* TiPBr (P3m1): PET-OMat-S+D3(BJ) (machine-learned potential) Voigt–Reuss–Hill shear modulus 23.23 GPa, Young's modulus (Voigt–Reuss–Hill average) 57.32 GPa, C11 104.8 GPa, C12 25.16 GPa, C13 10.77 GPa, C33 47.69 GPa
* GaAlO3 (R3), N substituting for O (site 2 of 2), 1 in 24: HSE06@PBE calculated gap between the highest occupied and lowest unoccupied levels 2.784 eV, net μ_spin per cell 1 μ_B, largest local spin magnetic moment μ_spin 0.264 μ_B